DFT results

When the etch step CF4(g) → CF3 (on 3 Mo) + F (on 1 Mo) (CF4 breaking its C-F bond) on clean β-Mo2N(001) (cell area 1.44 nm²) is calculated with RPBE//r2SCAN+rVV10 (remark: not checked against measurements; its electronic state is in doubt; r2SCAN+rVV10's magnetism here may be an artefact; the surface is metastable, as it has a lower form), the energy of adsorption before the reaction step (negative if bound) is 0.26 eV and the reaction energy relative to the separated reactants is -1.44 eV.
When the (Lu(Hf) + S(O)) complex in m-HfO2 (charge +1, on the O site with 3 Hf at 2.04 to 2.14 Å, atom: Lu with 6 O at 2.09 to 2.28 Å and 1 S at 2.69 Å, part of the defect) is calculated with r2SCAN, the Lu Bader charge q (ground state) is 2.17 e.
When hexafluoroacetylacetone (enol) adsorbed on bare MgO(100) (coverage 0.71 per nm², intact) is calculated with r2SCAN+rVV10 (remark: not checked against measurements; at best metastable, as a reacted form is lower in r2SCAN+rVV10; a bond of the surface opens), the adsorbate binding energy Eb (more negative = stronger binding) is -1.41 eV.
When Al on Si's site with added H near the interface of nitrided SiO2 on 4H-SiC(11-20) (4H-SiC side, 2.1 Å from interface no. 1) is calculated with TASK (remark: one site in one model; shallow levels aren't counted; its depth differs with its charge), the lowest-energy charge state throughout the 4H-SiC gap is 0.00 e.
We ran r2SCAN+rVV10 on a shorted capacitor of polar (Pca21) ZrO2 (001) between Mo(110) electrodes (8 cation planes thick, bcc Mo strained to fit the film, abrupt single-domain model, polarization counted from cubic fluorite, with 1 O added for each outermost cation at its top interface, polarized away from the top interface, planes counted from the interface that the polarization points away from) (remark: not checked against measurements) and found that its out-of-plane polar shift between the cation and anion sublattices at cation layer 7 is 0.27 Å.
When the (V(Ge) + V(O)) complex in hexagonal GeO2 (charge +1, spin 1/2, about C1 symmetry, nucleus: O with 1 O at 1.45 Å and 1 Ge at 1.81 Å, part of the defect, 2.82 Å from the atom with the most spin) is calculated with r2SCAN on HSE06 geometries (remark: in a test radical the isotropic part was over 25% off the all-electron value), the ¹⁷O isotropic hyperfine coupling constant is -10.6 MHz and the A_dip(¹⁷O) (A∥ = A_iso + 2A_dip) is -4.91 MHz.
We ran HSE06 on r2SCAN geometries on a Ga atom (bonded to 4 O; 1.97 Å from the defect) at an O vacancy with two H 3.4 and 5.8 Å away (charge +2; as one H on metal and a hydroxyl; the missing O was bonded to 2 Ga and 1 Zn; the metals nearest to the vacant site are Ga at 1.7 Å, Ga at 2.0 Å, Zn at 2.2 Å, Ga at 3.3 Å and Zn at 3.4 Å) in amorphous Ga-Zn mixed oxide with a molar Ga-to-Zn ratio of 2:1 (remark: such values missed their lab check; a learned potential made the glass; includes a lasting rearrangement of the glass) and found that its gallium-71 quadrupolar coupling C_Q is -17.7 MHz.
When the band of the symmetric C-H stretch of CH3 bonded to Si (2 modes per cell) at the reacting site before the step O-H* + SiMe3(NMe2) → O-SiMe3* + HNMe2 on trimethylsilylated α-cristobalite SiO2(101) (2.4 OSiMe3/nm², 2.4 OH/nm²) (simulation cell of 1.6 nm²) is calculated with PBEsol (remark: not checked against measurements; one of several forms of this termination), the integrated IR absorption intensity per cell, polarised along the surface normal is 1.1 km/mol.
When the (F(O) + Hf(Zr)) complex in monoclinic ZrO2 in P21/c (charge 0, spin 1/2, on the O site with 3 Zr at a mean 2.09 Å, about C1 symmetry, nucleus: Zr with 6 O at 2.12 to 2.26 Å and 1 F at 2.23 Å, with the most spin) is calculated with DD-PBE0 on HSE06 geometries (remark: hardly checked against measurements for such a metal; much of the isotropic part may be the PAW potential's error; the isotropic part is numerically unsure by about 3 MHz; the orbital term is left out, and may be large; the isotropic part lacks core polarization), the ⁹¹Zr Fermi contact term A_iso is 82.5 MHz.
When Sc adatom on free-standing 1L 1H-WS2 with a WS6 nanopore (one W and all six S bonded to it absent) (as adsorbed) is calculated with r2SCAN+rVV10 (remark: this method missed its lab check), the out-of-plane distance from the center plane of the sheet is 0.78 Å.
When MoOF4* dissociation to MoF4* + O* on Al/Mo(110) with 14.3 Al atoms/nm² (A = 1.12 nm²) is calculated with rev-vdW-DF2 (remark: this method missed its lab check on clean surfaces' barriers; the barrier may be far too high, as the path may not begin at the reactant's lowest pose; the barrier may be far too high, as the top wasn't joined to the reactant; no saddle, as the path falls straight to the products), the highest energy on the proposed pathway, relative to the vapour-phase reactant is -2.90 eV.
We ran r2SCAN + one-dimensional multiphonon theory with HSE06 coupling on C(O) in wurtzite ZnO (total spin moment of 0 μB in the +6 charge state and 1 μB in the +5 charge state, with a metastable structure in the +6 charge state) (remark: one charge is never the lowest (negative U); an unsure charge correction; one vibration describes it poorly; one charge would lose its carrier to a band; from an extrapolated curve; other routes probably dominate; near or past the s-wave limit, so it only shows fast capture; such values missed their lab check badly, and real capture can be far faster) and found that its direct multiphonon electron capture cross-section at 300 K, charge state +6 is 9.9e-12 cm².
When the oxygen vacancy with added NH near the interface of orthorhombic Hf0.5Zr0.5O2(100) on amorphous SiO2 (depth into orthorhombic Hf0.5Zr0.5O2 from interface 1: 0.3 Å) is calculated with HSE06 (remark: one site in one model; a metastable level; the passivant doesn't stay bonded at the defect; a nearby site is lower; a lower state of another sort isn't counted; includes a wider rearrangement of the stack; its depth differs with its charge; this method missed its lab check), the ε(+3/+2) − E_VBM (orthorhombic Hf0.5Zr0.5O2) is 2.22 eV.
When a regular Si-Si bond with added OH near the interface of nitrided SiO2 on Si(001) (1.2 Å into the Si from interface 1) is calculated with r2SCAN (remark: one site in one model; one charge is only metastable; a lower structure may be missing; its rebonding leaves an atom further out short of a bond; the defect moves or rebonds away from this site; the same calculation in HSE06 missed its lab check), the thermodynamic charge-state transition energy (+1/0) from the top of the silicon valence band is 1.01 eV.
We ran r2SCAN with half a core hole on an O atom (neighbours Ga at 1.83 Å (which has 4 O), In at 2.11 Å (6 O), In at 2.19 Å (6 O)) in a-In–Ga–Zn–O with cation ratio In:Ga:Zn = 2:3:1 (sample 3, generated by quenching, no defect introduced, smeared by 1 eV, energy axis anchored to the peak position measured for ZnO) (remark: such values missed their lab check; a learned potential made the glass) and found that its oxygen K-edge photoabsorption onset (defined by σ reaching 0.25 Mb) is 531.69 eV, its centroid energy of the O K-edge absorption spectrum between 528 and 548 eV is 538.77 eV, its position of the 1st of 3 absorption peaks at the O K edge is 533.7 eV, its energy of the 2nd of 3 peaks in the O K-edge XANES is 538.4 eV and its O K-edge absorption peak energy (3rd of 3 peaks) is 542.8 eV.
When an In atom inserted into amorphous Ta39Al14N47 (initial guess: largest voids, structure relaxed, mean across sites) is calculated with RPBE on r2SCAN geometries (remark: not checked against measurements; a learned potential made the glass), the solution energy with respect to elemental bulk In is 2.92 eV.